Calculated properties

WC gives wurtzite cadmium monosulfide (+1.5% shear strain between [0001] and [1-100]) a strain-induced change in total energy of 0.263 meV atom⁻¹ and a shearing stress (τ) of 0.224 GPa.

BLYP predicts that Sr2NF (strontium nitride fluoride) (space group R-3m) has an electron effective mass m* of 0.32 m_0.

SOGGA11 gives ordered Mg2Sn0.5Si0.5O4 (space group F-43m) an average ε∞ of 3.359, a mean long-wavelength refractive index of 1.833 and a birefringence Δn (ne − no) of 0.000.

DFT (r2SCAN) gives PtRh3 (space group P4/mmm) an intrinsic resistivity at 300 K of 6.9 μΩ-cm.

DFT-PBEsol gives Hf2MoAg (space group P4/mmm) a bulk elastic modulus of 142 GPa.

DD-r²SCANH gives ordered In0.5Al0.5P0.75As0.25 (space group R3m) (-1.5% biaxial strain in the (0001) plane) a calculated VBM–CBM gap of 1.52 eV.

DFT (r2SCAN) predicts that ScNiAl2 (space group Cmcm) has a λep of 0.251 and an electron MFP at room temperature of 10.11 nm.

DFT (r2SCAN) predicts that La2S2Se (space group Immm) has a hole effective mass mh* harmonically averaged over directions of 0.688 m_0.

DFT (r2SCAN) gives LaNi2PN (space group Cmcm) a lowest optical phonon frequency at Γ (imaginary shown as negative) of 106.3 cm^-1.

DFT (r2SCAN) predicts that MoIr (space group P4/mmm) (on the lattice of VIr) (remark: without LO-TO splitting) has a maximum zone-center phonon frequency (no LO-TO splitting) of 219 cm^-1.

Stillinger-Weber (force field) gives Cd3Zn3S2Se4 (space group P3m1) (+0.8% uniaxial strain along [1-100]) (remark: without LO-TO splitting) a maximum zone-center phonon frequency (no LO-TO splitting) of 418 cm^-1.

DFT-PBEsol predicts that Zn4SSeTe2 (space group P3m1) has a bulk elastic modulus of 58 GPa.

N12 predicts that tetragonal YC2 (space group I4/mmm) (+2% uniaxial strain along [110], other dimensions held) has a density of electronic states g(E) within roughly 0.2 eV on either side of the Fermi level of 0.259 states/eV per atom, a mean carrier speed at the Fermi energy of 9.168 10⁵ m/s, a strain-induced change in total energy of 3.528 meV atom⁻¹ and an axial stress under uniaxial loading (tensile positive) of 4.041 GPa.

PBE0-1/3 gives K2Rb2SeSO6 (space group P3m1) (remark: doubtful: it includes the strain energy of another functional's geometry) a mixing enthalpy with respect to P3m1 K4SeSO6 and P3m1 Rb4SeSO6 of -3.482 meV atom⁻¹.

DFT (r2SCAN) gives chalcopyrite BeSiAs2 a volume of 19.0 A^3/atom.

HSEsol predicts that GaSbS2 (space group P2/c) has a volume of 21.1 A^3/atom.

WC gives Be4Te3O (space group P-43m) (remark: doubtful: it includes the strain energy of another functional's geometry) a mixing enthalpy with respect to F-43m BeTe and F-43m BeO of 375.3 meV atom⁻¹.

DFT-PBEsol predicts that LaScCu2Ga2 (space group P-3m1) (at 3 GPa) has a lowest optical phonon frequency at Γ (imaginary shown as negative) of 81.11 cm^-1.

hybrid DFT (HSE06) predicts that CoPt4Ni (space group P4/mmm) (remark: doubtful: the run may have ended in a false, metastable or unconverged electronic or spin state) has a lowest optical phonon frequency at Γ (imaginary shown as negative) of -141.6 cm^-1.

DFT (r2SCAN) gives thortveitite-type Sc2Ge2O7 (space group C2/m) an average distance d_avg from Ge to the 4 nearest atoms of 1.751 Å.

DFT (r2SCAN) gives lonsdaleite (carbon) a bulk elastic modulus of 451 GPa. Experiment gives C (diamond, Fd-3m) a bulk modulus of 443 GPa (298 K).

optB88-vdW gives Mg5Pd (space group P-62m) (remark: without LO-TO splitting) a maximum zone-center phonon frequency (no LO-TO splitting) of 310 cm^-1.

DFT (r2SCAN) predicts that ordered Ga0.75Al0.25As0.5Sb0.5 (space group P3m1) (-1% biaxial strain in the (11-20) plane) has a volume of 25.4 A^3/atom.

rev-vdW-DF2 gives PoTe3Cl4 (space group Cm) (remark: doubtful: it includes the strain energy of another functional's geometry) an enthalpy of formation of -0.47 eV atom⁻¹.